a-GaInZnOx (Ga:In:Zn = 69:19:12) by r²SCAN+rVV10 (remark: a learned potential made the glass) -> density 5.602 g/cm³, Young's modulus 107 GPa, mean coordination of the cations 4.73, mean bond length 1.964 Å, formation energy -1.90 eV/atom
amorphous silicon-nitrogen-hydrogen (64 at.% Si, 9 at.% N and 27 at.% H, ρ = 2.388 g/cm³) by r²SCAN with HSE06's shift (remark: a learned potential made the glass; this method failed a lab check: refractive index) -> refractive index at 633 nm 3.829
amorphous silicon magnesium oxynitride (Mg/(Si+Mg) = 0.1, N/(N+O) = 0.25) by r²SCAN+rVV10 (remark: a learned potential made the glass) -> density 2.490 g/cm³, Young's modulus 103 GPa, mean coordination of the cations 4.01, mean bond length 1.702 Å, formation energy -2.40 eV/atom
a-Se0.5As0.37Sb0.13 by r2SCAN (remark: a learned potential made the glass) -> static dielectric constant 15.2
amorphous In41Sn34Ga25 oxide by r2SCAN (remark: a learned potential made the glass) -> static dielectric constant 14.6
a-SnGaInOx (Sn:Ga:In = 48:32:20) by r²SCAN with HSE06's shift (remark: a learned potential made the glass) -> refractive index at 633 nm 2.037
a-Si0.55Y0.36Mg0.09O1.73 by r²SCAN+rVV10 (remark: a learned potential made the glass) -> density 3.590 g/cm³, Young's modulus 96.9 GPa, mean coordination of the cations 5.03, mean bond length 1.994 Å, formation energy -3.31 eV/atom
a-Si0.9Sr0.1O1.9 by r2SCAN (remark: a learned potential made the glass) -> static dielectric constant 4.69
amorphous silicon-carbon-hydrogen (46 at.% Si, 47 at.% C and 7 at.% H, ρ = 2.672 g/cm³) by r2SCAN (remark: a learned potential made the glass) -> static dielectric constant 11.4
a-Te0.65Sb0.3Se0.05 by r²SCAN with HSE06's shift (remark: a learned potential made the glass) -> refractive index at 1550 nm 4.895
amorphous Sn50Si23Al22Zr5 oxide by r²SCAN+rVV10 (remark: a learned potential made the glass) -> density 4.872 g/cm³, Young's modulus 112 GPa, mean coordination of the cations 5.15, mean bond length 1.940 Å, formation energy -2.37 eV/atom
a-Zn0.36Ga0.32Sn0.25Ge0.07O1.48 by r²SCAN with HSE06's shift (remark: a learned potential made the glass) -> refractive index at 633 nm 1.985
a-La0.7Ta0.3O1.8 by r²SCAN with HSE06's shift (remark: a learned potential made the glass) -> computed Tauc gap 5.09 eV, refractive index at 633 nm 2.083
a-Ta0.37Hf0.36Sc0.27O2.05 by r²SCAN with HSE06's shift (remark: a learned potential made the glass) -> computed Tauc gap 4.90 eV, refractive index at 633 nm 2.096
a-Se0.65As0.27In0.08 by r²SCAN with HSE06's shift (remark: a learned potential made the glass) -> refractive index at 1550 nm 2.854
amorphous Si65B35 oxynitride with 21% N by r²SCAN with HSE06's shift (remark: a learned potential made the glass) -> computed Tauc gap 5.76 eV, refractive index at 633 nm 1.580
amorphous zirconium hafnium oxynitride (Hf/(Zr+Hf) = 0.38, N/(N+O) = 0.2) by r2SCAN (remark: a learned potential made the glass) -> static dielectric constant 24.7
a-Hf0.53Si0.24Nb0.23O2.12 by r²SCAN with HSE06's shift (remark: a learned potential made the glass) -> computed Tauc gap 4.48 eV, refractive index at 633 nm 1.954
amorphous silicon calcium magnesium aluminum oxynitride (Ca/(Si+Ca+Mg+Al) = 0.18, Mg/(Si+Ca+Mg+Al) = 0.18, Al/(Si+Ca+Mg+Al) = 0.09, N/(N+O) = 0.15) by r²SCAN with HSE06's shift (remark: a learned potential made the glass) -> computed Tauc gap 5.80 eV, refractive index at 633 nm 1.665
SiO2–La2O3–TiO2 glass (88.3 mol% SiO2, 6.4 mol% La2O3, 5.3 mol% TiO2) by r²SCAN with HSE06's shift (remark: a learned potential made the glass) -> refractive index at 633 nm 1.594
amorphous Al64Ti24La12 oxide by r²SCAN with HSE06's shift (remark: a learned potential made the glass) -> computed Tauc gap 4.47 eV, refractive index at 633 nm 1.900
a-In0.5Si0.3W0.2O1.95 by r2SCAN (remark: a learned potential made the glass) -> static dielectric constant 11.3
a-Se0.39S0.31Ge0.23As0.07 by r²SCAN+rVV10 (remark: a learned potential made the glass) -> density 3.552 g/cm³, Young's modulus 14.8 GPa, mean coordination 2.53, mean bond length 2.314 Å, formation energy -0.174 eV/atom
a-Se0.51Ge0.34As0.15 by r2SCAN (remark: a learned potential made the glass) -> static dielectric constant 12.7
a-Se0.55Te0.23Ge0.22 by r²SCAN with HSE06's shift (remark: a learned potential made the glass; this method failed a lab check: Tauc gap, between like materials) -> computed Tauc gap 1.24 eV
a-Te0.85In0.15 by r²SCAN+rVV10 (remark: a learned potential made the glass) -> density 5.760 g/cm³, Young's modulus 20.4 GPa, mean coordination 2.77, mean bond length 2.872 Å, formation energy -0.0405 eV/atom
a-SiN (atomic ratio Si:N = 50:50, ρ = 3.029 g/cm³) by r²SCAN with HSE06's shift (remark: a learned potential made the glass; this method failed a lab check: refractive index) -> refractive index at 633 nm 2.582
amorphous lanthanum hafnium aluminum silicon oxynitride (Hf/(La+Hf+Al+Si) = 0.16, Al/(La+Hf+Al+Si) = 0.12, Si/(La+Hf+Al+Si) = 0.08, N/(N+O) = 0.45) by r²SCAN with HSE06's shift (remark: a learned potential made the glass) -> computed Tauc gap 3.12 eV, refractive index at 633 nm 2.288
amorphous Si8Sb7Se76.5Te8.5 by r²SCAN+D3 (remark: a learned potential made the glass) -> computed gap without tail states 1.43 eV
a-In0.43Zn0.26W0.2Sn0.11O1.72 by r²SCAN+rVV10 (remark: a learned potential made the glass) -> density 6.753 g/cm³, Young's modulus 93.2 GPa, mean coordination of the cations 5.32, mean bond length 2.054 Å, formation energy -1.87 eV/atom
a-Ge0.63Ta0.37O2.19 by r2SCAN (remark: a learned potential made the glass) -> static dielectric constant 9.66
a-Ti0.74Si0.26O2 by r²SCAN with HSE06's shift (remark: a learned potential made the glass) -> computed Tauc gap 4.31 eV, refractive index at 633 nm 2.089